Task: estimate the transition-state theory on optB88-vdW//r2SCAN+rVV10 result for SiH3(NSi2H6) adsorbed on a full inhibitor layer of aniline (bound by aniline → C6H6N* + ½ H2; 4.5 per nm²) on clean (100) surface of TiN (at a gas pressure of 10 Pa, in a 1.78 nm² simulation cell) (remark: not checked against measurements; its electronic state is in doubt; with estimated vibrations).
Answer: log10(equilibrium coverage) of the molecularly adsorbed species at 250 °C, as a fraction of sites and with reactions neglected -8.3

Task: estimate the ωB97M-V//r2SCAN+rVV10 result for the reaction O-H* + Cu(hfac)2 → O-Cu(hfac)* + Hhfac (Cu(hfac)2 = bis(hexafluoroacetylacetonato)copper) at a full inhibitor layer of (dimethylamino)trimethylsilane (bound by SiMe3(NMe2) + H* → SiC3H9* + C2H7N; 0.7 per nm²) on model SiOCH: methylated a-SiO2, 2.8 Si-CH3 nm⁻², 1.4 OH nm⁻² (surface cell area 1.45 nm²) (remark: not checked against measurements; one patch of a glass that a learned potential made; the slab may have a lower form).
Answer: E(separated products) − E(separated reactants) 1.07 eV